{"compound": "MoB", "space_group": "I41/amd", "system": "-1.2% biaxial strain in the (110) plane", "method": "PET-OMAD-S (machine-learned potential)", "E_strain [meV/atom]": 5.733, "average of the two in-plane principal stresses (tension taken as positive) [GPa]": -7.856}
{"compound": "RuCoNi", "space_group": "P3m1", "system": "(0001) plane strained biaxially by +3%", "method": "DFT-PBEsol", "a-axis length [Å]": 2.634, "cell parameter along the c axis [Å]": 6.009, "mass density [g/cm³]": 10.06, "nearest-neighbor distance averaged over all atoms [Å]": 2.482, "shortest Co–X distance (X in the first shell) [Å]": 2.468, "largest Co–ligand distance in the first coordination shell [Å]": 2.634}